First-principles data

Calculations on an O atom (neighbours Zn at 1.87 Å (which has 4 O), Ga at 1.90 Å (5 O), In at 2.12 Å (6 O)) in a-InGaZnO4 (cooling rate 3 K/ps) (no defects, quench #3) with HSE06 ΔSCF on r2SCAN geometries (remark: not checked against measurements; a learned potential made the glass) yield an O 1s BE shift vs. mean O BE of the defect-free film of -0.65 eV.